Calculated properties

crystal, system, functional, remark, quadrupole coupling C_Q of ¹⁷O [MHz]
low-density amorphous InGaZnO4 (5.53 g/cm³), "O atom (bonded to 3 Ga; 2.87 Å from the defect) at an O vacancy (charge +2; the missing O was bonded to 1 In and 2 Ga; nearest metals In at 2.3 Å, Ga at 2.5 Å, Zn at 2.9 Å, Ga at 3.1 Å and Ga at 3.5 Å)", LAK on r²SCAN geometries, such values missed their lab check; a learned potential made the glass, 4.26